Calculated properties

Crystal & Symmetry & Case & Theory & Remark & Result \\
\hline
Co$_{3}$RuAg$_{6}$Cu$_{6}$ & Pm & - & HSE06 & - & density of states within about 0.4 eV of the Fermi energy 0.289 states/eV per atom; degree of spin polarisation around E$_{F}$ -18.54 %; maximum atom-resolved spin moment 2.304 μB \\
Mn$_{4}$FeRu$_{3}$Ni$_{4}$Ga$_{4}$ & P-43m & - & r2SCAN & - & density of states within about 0.4 eV of the Fermi energy 0.515 states/eV per atom; degree of spin polarisation around E$_{F}$ 62.24 %; maximum atom-resolved spin moment 3.429 μB \\
VCo5Ga6 & Immm & +2% biaxial strain in the (010) plane & PBEsol & - & density of states within about 0.4 eV of the Fermi energy 0.672 states/eV per atom; degree of spin polarisation around E$_{F}$ 6.50 %; maximum atom-resolved spin moment 1.545 μB; average in-plane stress (tensile positive) 3.495 GPa \\
TaPt$_{3}$ & Pmmn & keeping the TaAu$_{3}$ lattice & HSE06 & - & density of states within about 0.4 eV of the Fermi energy 0.445 states/eV per atom; modulus of rigidity (Hill average) 53.18 GPa; VRH-averaged elastic modulus E 142.5 GPa; ν$_{VRH}$ 0.340; polycrystalline longitudinal sound velocity 3.442 km/s; polycrystalline transverse sound velocity 1.694 km/s \\
TaNbCo4 & P-3m1 & P-3m1 order with 38% unlike pairs & PBEsol & - & density of states within about 0.4 eV of the Fermi energy 1.430 states/eV per atom; degree of spin polarisation around E$_{F}$ -5.26 %; maximum atom-resolved spin moment 0.385 μB; relative energy vs. P63mc ordering -0.590 meV/atom \\
CaMg$_{2}$Hf$_{9}$C$_{3}$ & P-3m1 & - & v2-sregTM & - & density of states within about 0.4 eV of the Fermi energy 0.642 states/eV per atom \\
Sn$_{3}$S$_{2}$Se$_{2}$Te$_{2}$ & P3m1 & P3m1 configuration, 33% heteroatomic pairs & r2SCAN+D3(BJ) & - & density of states within about 0.4 eV of the Fermi energy 0.232 states/eV per atom \\
Ti$_{3}$VAl$_{2}$N$_{2}$ & P3m1 & - & r2SCAN & - & density of states within about 0.4 eV of the Fermi energy 0.485 states/eV per atom \\
TaTi3Si4C8 & R3m & at 8 GPa & PBEsol & - & density of states within about 0.4 eV of the Fermi energy 0.176 states/eV per atom \\
Hf2V2SiGe & Cmcm & - & PBEsol & - & density of states within about 0.4 eV of the Fermi energy 0.577 states/eV per atom \\
HfCo$_{4}$Ge$_{6}$ & I-42m & uniaxial [110] strain of -0.5% & LDA & - & density of states within about 0.4 eV of the Fermi energy 0.519 states/eV per atom \\
Co$_{6}$Zn$_{3}$Al$_{2}$Ga & Cmmm & - & GAM & - & density of states within about 0.4 eV of the Fermi energy 1.012 states/eV per atom \\
Mg$_{12}$Ag$_{2}$AlGa & Cmmm & -0.5% biaxial strain parallel to (001) & mBEEF & - & density of states within about 0.4 eV of the Fermi energy 0.366 states/eV per atom \\
HfTi$_{3}$Se$_{8}$ & C2/m & +1.5% biaxial strain parallel to (001) & PBEsol & doubtful: the average over energy may be far from the value at the Fermi level itself, and can even change the other way & density of states within about 0.4 eV of the Fermi energy 0.296 states/eV per atom \\
Sc$_{8}$C$_{2}$N$_{2}$Se$_{3}$S & C2/m & -4.5% biaxial strain parallel to (001) & PBEsol & - & density of states within about 0.4 eV of the Fermi energy 0.261 states/eV per atom; strain energy 59.73 meV/atom; average in-plane stress (tensile positive) -14.73 GPa \\
WTi$_{2}$IrO$_{8}$ & Cmm2 & - & MGGAC & - & density of states within about 0.4 eV of the Fermi energy 0.218 states/eV per atom \\